MS-B86bl predicts that a neutral P-site vacancy (V_P) (site 1 of 2) in Ga3NPAs (P3m1) (48-atom supercell) (remark: doubtful) has a cell spin magnetic moment of 0.997 Bohr magnetons.
MS-PBEl predicts that an IrIn(1 0 0) slab (C2/m) (17.4 Å thick) (remark: doubtful: the cells may differ in a second way, such as a distortion that only some of them made, so their differences needn't come from the stated change) has a workfunction of 4.45 eV.